- Be2TeO (P-4m2): DFT-HSE06 (remark: doubtful: it includes the strain energy of another functional's geometry) mixing energy relative to BeTe and BeO in the F4̄3m structure 751.6 meV per atom